Calculated properties

Compound & Case & Method & Remark & Arrhenius activation energy for reaction from the adsorbed state (250 °C) [eV] & Base-10 logarithm of the unimolecular rate constant from the adsorbed state in s⁻¹ at 250 °C & log10 of the backward rate constant (s⁻¹) at 250 °C & log10 of the reactive sticking coefficient at 250 °C \\
\hline
amorphous SiO$_2$ film surface with an areal OH density of 4.1/nm² & reaction O-H* + SiMe(NMe2)3 → O-SiMe(NMe2)2* + HNMe2 (SiMe(NMe2)3 = tris(dimethylamino)(methyl)silane), 1.45 nm² cell, gas at 10 Pa & transition-state theory on rev-vdW-DF2//r2SCAN+rVV10 & this method missed its lab check on sticking probabilities; one patch of a glass that a learned potential made; the slab has a lower form & 0.88 & 3.7 & 0.0 & -6.2 \\